Computed values

crystal  symmetry  case  functional  band gap of the r2SCAN+U run from which G0W0 starts [eV]
cubic iron orthogermanate  Fd-3m  start: r²SCAN+U  DFT (r²SCAN+U)  1.20